{"formula": "RuGa2Sr6O12", "sg": "C2/m", "xc": "r²SCAN", "mean atomic spin moment of ruthenium including its induced spin density [μB]": 2}
{"formula": "AmTl3Se3", "sg": "P2_1/m", "xc": "r2SCAN+rVV10", "E_form [eV per atom]": -0.93}